Hf3TaSe8 [P-3m1], neutral oxygen interstitial (O_i), 36-site supercell, all Δμ = 0 relative to the elemental phases by MS-PBEl (remark: doubtful: it includes the strain energy of another functional's geometry) => E_form -1.46 eV
GaBAs2 [Fmm2], neutral gallium antisite on the boron site (Ga_B) (site 1 of 2), 32-site supercell, all Δμ = 0 relative to the elemental phases by PBEsol+D3(BJ) (remark: doubtful: it includes the strain energy of another functional's geometry) => E_form -0.65 eV